Computed values

| compound | space group | case | functional | remark | defect concentration giving ΔκL/κL,0 = −10% at room temperature [per cm³] | defect concentration giving ΔκL/κL,0 = −50% at room temperature [per cm³] |
|---|---|---|---|---|---|---|
| 3C-SiC | F-43m | Li in an interstitial position (Li_i), charge +1, no free-carrier scattering | PBEsol (partly with r2SCAN force constants) + T-matrix and Boltzmann transport | the same calculation in r2SCAN missed its lab check on dopants that give free carriers; the defect's scattering is probably a little low; may not be converged in the phonon mesh | 2.9e+19 | 6.2e+20 |